Computed values

An O vacancy (charge +2; 1.4 Å into the amorphous InGaZn4O7 from the interface; nearest its centre are O at 2.1 Å, In at 2.3 Å and In at 2.4 Å) in a stack of a-Al2O3/a-InGaZn4O7 stack was studied in PBEsol on HSE06 geometries (remark: atoms' shifts narrowly missed their lab check; one small model of the interface), where its initial-state O 1s binding-energy shift caused by the defect (one atom 3.4 Å from the defect's centre, the higher in value of 2 sorts there) equals 0.50 eV, its initial-state O 1s binding-energy shift caused by the defect (one atom 3.5 Å from the defect's centre) equals 0.58 eV, its initial-state O 1s binding-energy shift caused by the defect (one atom 3.6 Å from the defect's centre) equals 0.29 eV and its initial-state Zn 2p binding-energy shift caused by the defect (one atom 3.6 Å from the defect's centre) equals 0.31 eV. An O vacancy (charge +2; 2.9 Å into the amorphous SiO2 from the interface; nearest its centre are O at 2.3 Å, Si at 2.4 Å and O at 2.5 Å) in a stack of amorphous Al2O3 on amorphous SiO2 was studied in PBEsol on HSE06 geometries (remark: atoms' shifts narrowly missed their lab check; one small model of the interface), where its initial-state O 1s binding-energy shift caused by the defect (one atom 2.9 Å from the defect's centre) equals 1.14 eV, its initial-state O 1s binding-energy shift caused by the defect (one atom 3.2 Å from the defect's centre) equals 1.56 eV, its initial-state O 1s binding-energy shift caused by the defect (one atom 3.5 Å from the defect's centre) equals 1.02 eV, its initial-state O 1s binding-energy shift caused by the defect (one atom 3.6 Å from the defect's centre, the lower in value of 2 sorts there) equals 1.83 eV, its initial-state O 1s binding-energy shift caused by the defect (one atom 3.6 Å from the defect's centre, the higher in value of 2 sorts there) equals 3.47 eV and its initial-state O 1s binding-energy shift caused by the defect (one atom 3.7 Å from the defect's centre) equals 1.14 eV. An O vacancy with added H (charge +3; 2.7 Å into the amorphous HfO2 from the interface; nearest its centre are H at 0.0 Å, O at 1.0 Å and O at 1.5 Å) in a stack of a-HfO2/a-InGaZnO4 stack was studied in PBEsol on HSE06 geometries (remark: atoms' shifts narrowly missed their lab check; one small model of the interface; includes a wider rearrangement of the stack; atoms move off their sites; the passivant doesn't stay bonded at the defect), where its initial-state O 1s binding-energy shift caused by the defect (one atom 3.3 Å from the defect's centre, the lower in value of 2 sorts there) equals -0.07 eV, its initial-state O 1s binding-energy shift caused by the defect (one atom 3.3 Å from the defect's centre, the higher in value of 2 sorts there) equals 0.30 eV and its initial-state O 1s binding-energy shift caused by the defect (one atom 3.4 Å from the defect's centre) equals 0.47 eV. An O vacancy with added H (charge +3; 2.1 Å into the amorphous InGaZnO4 from the interface; nearest its centre are H at 0.0 Å, O at 1.0 Å and O at 2.2 Å) in a stack of amorphous Al2O3 on amorphous InGaZnO4 was studied in PBEsol on HSE06 geometries (remark: atoms' shifts narrowly missed their lab check; one small model of the interface; includes a wider rearrangement of the stack; an unsure alignment; atoms move off their sites; the passivant doesn't stay bonded at the defect), where its initial-state O 1s binding-energy shift caused by the defect (one atom 1.0 Å from the defect's centre) equals 1.41 eV, its initial-state O 1s binding-energy shift caused by the defect (one atom 2.2 Å from the defect's centre) equals 0.85 eV, its initial-state O 1s binding-energy shift caused by the defect (one atom 2.4 Å from the defect's centre) equals 0.88 eV, its initial-state Zn 2p binding-energy shift caused by the defect (one atom 2.5 Å from the defect's centre) equals 0.37 eV, its initial-state In 3d binding-energy shift caused by the defect (one atom 2.6 Å from the defect's centre) equals 0.88 eV and its initial-state In 3d binding-energy shift caused by the defect (one atom 2.7 Å from the defect's centre) equals 0.34 eV.